Computed values

Calculations on hafnia (HfO2) (#29) (polar orthorhombic structure with a > c > b, pulled along [100], all other stress components relaxed to zero) with DFT (r2SCAN) yield a shortest Hf–O bond length at peak stress among bonds present in the unstrained crystal of 2.03 Å, a largest separation of initially neighbouring hafnium and oxygen atoms at the highest stress reached of 2.40 Å, a d_min(O–O) at peak stress (neighbor pairs of the unstrained lattice) of 2.53 Å and a longest O–O bond length at peak stress (bonds as defined in the unstrained crystal) of 2.54 Å.

Calculations on the gas-phase dissociation MnCp(CO)2(NH3)⁻ (in loosely held pieces) → MnCp(CO)2⁻ + NH3 with ωB97M-V//ωB97X-D3(BJ) (remark: not checked against measurements; the double hybrid and the other functionals disagree) yield a fragmentation energy at 0 K of 0.26 eV.

Calculations on the reaction SiH3* → SiH2* + H* (decomposition of an adsorbed fragment; the group's H moves to a surface Si atom that is two bonds from its site) at the two atoms of one dimer (Si-SiH3 and Si-H) on otherwise clean Si(001) surface in its 2×1 reconstruction under +3.0% in-plane strain (periodic surface cell, 2.51 nm²) with RPBE//r²SCAN+rVV10 (remark: not checked against measurements; a bare dimer is flat rather than buckled in some state; its electronic state is in doubt; on this stretched face a flat dimer may be lower) yield an energy change of the reaction of 0.72 eV.

Calculations on the gas-phase oxidative addition Ru(cod)(CO)2 + CH3CH2I → Ru(C2H5)(cod)I(CO)2 (cod: 1,5-cyclooctadiene) with ωB97X-D3(BJ) yield a carbon–iodine distance across the broken bond in the product of 3.31 Å, a Mayer bond order (MBO) of the cleaved C–I bond in the product of 0.00, a length of the newly formed Ru–C bond in the product of 2.14 Å, a Ru-C Mayer BO (bond formed, product) of 0.92, a length of the newly formed Ru–I bond in the product of 2.74 Å and a Ru-I Mayer BO (bond formed, product) of 0.80.

Calculations on one impact of a neutral 50 eV Ar atom on bare Si0.5Ge0.5(100), with buckled dimers (p(2×2)) (incident at 55° from the normal, on a line that passes 1.65 Å from Ge at the top and 1.99 Å from Ge 1.5 Å below the top, slab at 0 K, depths below the host's highest atom, negative above it) with r²SCAN molecular dynamics (remark: one trajectory, not a mean) yield a projectile kinetic energy at 0.8 fs of 50.00 eV, a projectile kinetic energy at 5 fs of 49.92 eV, a projectile kinetic energy at 9.2 fs of 49.45 eV, a projectile kinetic energy at 13.4 fs of 47.96 eV, a projectile kinetic energy at 17.8 fs of 45.28 eV and a projectile kinetic energy at 22.2 fs of 43.32 eV.

With optB88-vdW//rev-vdW-DF2, we obtain for the reaction CpH* → (Cp)* + H* on Al-terminated D023-ZrAl3(110) (remark: the same calculation in rev-vdW-DF2 missed its lab check) a forward activation barrier from the adsorbed reactant of 0.94 eV and a transition-state energy relative to the gas-phase reactant of -0.31 eV.

With HSE06 on r²SCAN geometries, we obtain for an H atom (neighbours In at 1.79 Å (which has 5 O), Zn at 1.96 Å (3 O); nearest O at 2.50 and 2.74 Å) at an O vacancy holding one H (charge 0; as H on metal; the missing O was bonded to 2 In and 1 Ga; nearest metals Ga at 1.9 Å, In at 2.3 Å, Zn at 2.7 Å, In at 2.7 Å and In at 3.6 Å) in a-InGaZnO4 model prepared by cooling at 270 K/ps (remark: not checked against measurements; a learned potential made the glass; it may ionize in a larger cell; this form is never the stable one in HSE06) an isotropic hyperfine coupling a_iso(¹H) of 43.6 MHz, a ¹H hyperfine coupling tensor principal component (smallest in magnitude) of 39.4 MHz, a ¹H HFCC (intermediate-magnitude principal component) of 40.0 MHz and a ¹H hyperfine coupling tensor principal component (largest in magnitude) of 51.3 MHz.

Calculations on the reactant complex of the gas-phase ligand exchange CuCl + Si(CH3)3(N(CH3)2) → Cu(N(CH3)2) + SiCl(CH3)3 (spin singlet) with ωB97X-D3(BJ) yield an entropy relative to the separated reactants at 298 K and 1 bar of -165.6 J/(mol K) and a q_Hirshfeld (first reactant fragment) of -0.21 e.